First-principles data

Mn2TiGa (Fm-3m) by DFT (r2SCAN) -> magnetization M 1.20 Bohr magnetons per atom
RbScBrCl2 (Cmcm) by DFT (PBE) -> magnetization M 0.04 Bohr magnetons per atom
Ba3BiO (Pm-3m) by DFT (r2SCAN) -> magnetization M 0.00 Bohr magnetons per atom
SnSb₂Te (R3̄m) by DFT (r2SCAN) -> magnetization M 0.00 Bohr magnetons per atom
KAs₂F₇ (Fmm2) by r2SCAN+rVV10 -> magnetization M 0.00 Bohr magnetons per atom
LaYB2N2 (Amm2) by DFT (r2SCAN) -> magnetization M 0.00 Bohr magnetons per atom
MnHfP₂ (P3̄m1) by DFT (r2SCAN) (remark: the magnetic order is undecided) -> magnetization M 0.99 Bohr magnetons per atom
CaC₆ (P6₃/mmc) by DFT (r2SCAN) -> magnetization M 0.00 Bohr magnetons per atom
FeNbP (Pnma) by DFT (PBEsol) -> magnetization M 0.00 Bohr magnetons per atom
Sn₃YTe₄ (Pm3̄m) by DFT (r2SCAN) -> magnetization M 0.00 Bohr magnetons per atom
Zn₆Re (Fm3̄m) by DFT (r2SCAN) -> magnetization M 0.00 Bohr magnetons per atom
caesium magnesium bromide (Pm3̄m) by r2SCAN+rVV10 -> magnetization M 0.00 Bohr magnetons per atom